{"compound": "Zr₃N₄", "space_group": "P6₃/m", "method": "DFT (r2SCAN)", "heat of formation [eV per atom]": -1.65}
{"compound": "La3MoS6", "space_group": "P21/m", "method": "HSE06+D3", "magnetic moment per atom [μB per atom]": 0.00}